Calculations on an O atom (bonded to 1 In, 1 Ga and 1 Zn; to 2 In and 2 Zn without the defect; 2.77 Å from the defect) at interstitial H (charge -1; as a hydroxyl; nearest metals Zn at 2.4 Å, Ga at 2.4 Å, In at 2.7 Å, Zn at 2.8 Å and Zn at 2.8 Å) in amorphous In-Ga-Zn oxide (In:Ga:Zn = 1:3:2) with r2SCAN (remark: not checked against measurements; a learned potential made the glass; metals trap two of the electrons, and in HSE06 such forms are almost never as stable as charge +1; without the cell's charged background, about 0.2 eV higher per unit of positive charge; with the core hole its sign may differ) yield an initial-state O 1s binding energy relative to the average for oxygen in the defect-free film of -0.76 eV and an O 1s BE shift (initial state only, same atom, defective minus pristine) of -0.35 eV.